{"formula": "gas-phase dissociative electron attachment e⁻ + InEt2(hmds) → InEt2⁻ + hmds", "case": "hmds: bis(trimethylsilyl)amido", "xc": "ωB97M-V//ωB97X-D3(BJ)", "remark": "not checked against measurements", "thermodynamic energy threshold E_thr at 0 K [eV]": 2.43}
{"formula": "hydroxylated hexagonal La2O3(0001), with 10.0 OH per nm²", "case": "reaction OH* + aniline → NHPh* + H2O, 1.20 nm² cell, gas at 10 Pa", "xc": "transition-state theory on rev-vdW-DF2//r2SCAN+rVV10", "remark": "this method missed its lab check on sticking probabilities; includes a rearrangement of the surface; the slab has a lower form; the surface has many forms, and lower ones may exist", "log10(net TOF / s⁻¹) at 150 °C, without competing reactions": -4.8, "log10(net TOF / s⁻¹) at 250 °C, without competing reactions": -3.3, "log10(net TOF / s⁻¹) at 350 °C, without competing reactions": -2.3, "log10(net TOF / s⁻¹) at 450 °C, without competing reactions": -1.6}
{"formula": "NiSi₂ (nickel disilicide)", "sg": "Fm3̄m", "case": "random distribution of silicon vacancies, c = 5.8/100 per lattice site, or 9% relative to Si sites only", "xc": "PBEsol", "closest Ni···Ni contact [Å]": 3.50, "d_min(Ni–Si) [Å]": 2.23, "closest Si···Si contact [Å]": 2.58}
{"formula": "neutral Si–N hydrolysis of Si(NH₂)₂F-N(SiH₃)₂ (Si3N4 cluster model) in water", "case": "in neat water with 3 additional explicit waters, associative route", "xc": "LC-ωPBE-D3(BJ)/SMD//B3LYP-D4", "remark": "this method missed its lab check; the change with temperature is unreliable; probably overstates the barrier, as another protonated group would leave first; ωB97M-V's Si-N barriers are far below those from measured etch rates", "log10(k_Eyring/s⁻¹) per bond at 80 °C in pure water": 1.8, "log10(k_Eyring/s⁻¹) per bond at 160 °C in pure water": 1.7}
{"formula": "wurtzite ZnO", "sg": "P63mc", "case": "vacancy of O, net spin 1 μB at charge +1 and 0 μB at charge 0", "xc": "HISS", "remark": "one charge is never the lowest (negative U); this method missed its lab check", "(+/0) thermodynamic transition level above the valence band edge [eV]": 2.05, "(+/0) thermodynamic transition level below the conduction band edge [eV]": 1.41}
{"formula": "Te-doped Ge (Fd-3m, 3.4×10²⁰ cm⁻³, 0.781 at.% substitutional Te)", "case": "regularly spaced neutral dopants, constrained to the pristine r2SCAN cell, no SO coupling, CBM assigned to the L point", "xc": "HSE06 on r2SCAN geometries", "remark": "this method missed its lab check; the band is ill-defined, so it's taken as rigid; dopant states pin the Fermi level, so the carrier count is an estimate", "Fermi energy EF above the valence-band maximum (VBM) [eV]": 1.067, "energy upshift ΔE of the fundamental absorption edge [eV]": 0.388}
{"formula": "vacancy-compensated Mg-doped Pca2₁ HfO₂, Mg on 3.12% of cation sites and vacancies on 1.56% of O sites", "case": "polar-phase (111) in-plane lattice, ε∥ = -1%, this phase in its lowest-energy epitaxial orientation, single quasirandom Hf₃₁MgO₆₃ supercell", "xc": "r2SCAN+rVV10", "Bader charge of Mg (average) [e]": 1.77, "Bader charge of Hf (average) [e]": 2.73, "Bader charge of O (average) [e]": -1.37}
{"formula": "double selenium vacancy on neighbouring sites of one atomic plane in unsupported monolayer GaSe", "xc": "r2SCAN+rVV10", "remark": "not checked against measurements", "neutral-state formation energy with the Se chemical potential set to elemental solid Se [eV]": 5.66, "E_form of the neutral defect, Ga-rich [eV]": 3.14, "E_form of the neutral defect, Se-rich [eV]": 5.66}